Crystal	Case	Theory	Remark	Median activation energy of permeability for 5 model cells (peak of the lowest-barrier path across the glass, gas-phase reference) [eV]	ZPE-corrected permeation barrier (highest point on the lowest-barrier path through the glass, relative to the free gas, median of 5 cells) [eV]	Migration barrier from the lowest-energy site to the highest saddle point on the most favorable path through the glass, median across 5 simulation cells [eV]	Activation energy for diffusion with ZPE correction (peak of the most favourable route through the glass, measured from the lowest-energy site, median across 5 cells) [eV]
amorphous SiO₂ (low density)	one CO molecule	r2SCAN+rVV10	not checked against measurements; the glass is a bond-switching model	-0.14	-0.11	0.19	0.19